DFT results

Compound  Space group  System  Theory  Result
Pd5Au2Zn2  C2/m  -  GGA-PBEsol  E_form -0.30 eV atom⁻¹
AgCdCsTe2  I-4m2, No. 119  (100) slab, 9.1 Å thick  N12-SX  theoretical energy band gap 1.90 eV